First-principles data

compound	symmetry	method	DOS within ~0.2 eV of EF [states/eV per atom]	spin polarization near EF [%]	largest local spin magnetic moment μ_spin [μB]
CdFeRhSc	F-43m	HISS	0.795	-52.02	3.117